formula & symmetry & system & method & remark & result \\
\hline
interstitial W in organosilicate glass (SiCOH) where methyl groups number one-third of the Si atoms & - & in the +1 charge state, mean over the most stable site of each cell & DFT-r2SCAN & the glass is a bond-switching model & net Bader charge of W 1.61 e; total spin moment of the cell 2.3 μB \\
Ru2Al3 & I4/mmm & W migration by the vacancy mechanism, on Al's site, paired with a vacancy of Al & DFT-r2SCAN & - & tungsten Bader net charge in the minimum-energy state 0.81 e; m_W, lowest-energy state 0 μB; ground-state relaxation volume -3.7 Å³; nearest tungsten-ruthenium separation in the lowest-energy state 2.57 Å; nearest tungsten-aluminum separation in the lowest-energy state 2.91 Å \\
adsorbate-free W (110) facet & - & surface W atom (bonded to 10 W, and to Al of the adsorbate; level with the adsorbate-free surface's top heavy atom; one of 2 alike) beside the adsorbed product of the step AlMe2(OiPr) → AlMe(OiPr)* + Me*, adsorbed at a surface density of 0.88 × 10¹⁴ per cm² & r2SCAN on r2SCAN+rVV10 geometries & the product may have lower forms & atoms-in-molecules (AIM) charge on W in the ground state -0.51 e; final-state partial charge on W from Bader analysis, including the charge of the core hole -1.14 e; initial-state W 4f7/2 CLS range over like atoms (max − min) 0.20 eV \\
ordered Hf₀.₅Zr₀.₅O₂ & Pc & lanthanum–tungsten defect pair (La(Hf)–W(Hf)), polar orthorhombic phase, Hf and Zr in alternate (001) planes, charge +1, atom: W with 7 O at 1.81 to 2.23 Å, part of the defect & DFT-r2SCAN & - & QTAIM atomic charge of W in the ground state 3.04 e \\
2H-WSe₂ & - & vacancy–hydrogen defect pair (Va(W)–Hᵢ), 2H polytype, at the measured lattice, charge +1, atom: W with 6 Se at 2.49 to 2.56 Å, 3.2 Å from the defect & DFT-r2SCAN & the ground state's spin is unsure & QTAIM atomic charge of W in the ground state 1.15 e \\
TiB₂ & P6/mmm & one added atom of tungsten, on a Ti site, having kicked out the Ti atom & DFT-r2SCAN & - & W Bader charge 0.96 e; local magnetic moment on W 0 μB; Ω_rel 20.7 Å³; d_min(W-B) 2.32 Å; d_min(W-Ti) 2.48 Å \\
excess W atom in non-crystalline GeSe & - & q = +1, cell-to-cell mean & DFT-r2SCAN & a learned potential made the glass; charge or spin leaves the guest in some cells; a saddle is unconfirmed & Bader atomic charge of W at the TS of the hop 0.91 e; total magnetization at the diffusion saddle point 1 μB; NN distance of W (migration transition state, TS) 2.36 Å; E_strain of the glass (transition state of migration) 5.32 eV \\
HfB2 & P6/mmm & W migration by the vacancy mechanism, on Hf's site, paired with a vacancy of Hf & DFT-r2SCAN & - & Bader charge on W at the saddle point 0.88 e; W magnetic moment at the saddle point 0.62 μB; transition-state relaxation volume 1.7 Å³; d_min(W-B) at the TS 2.14 Å; d_min(W-Hf) at the TS 2.73 Å \\
an extra W atom in amorphous LaAlO3 & - & charge 0, mean over cells & DFT-r2SCAN & a learned potential made the glass & Q_Bader(W) at the initial minimum of the migration path 0.31 e; net spin moment at the initial site of the migration path 0.0 μB; d_min(W–X), X = any atom, migration initial state 1.83 Å; distortion energy of the amorphous matrix in the initial state of migration 7.22 eV \\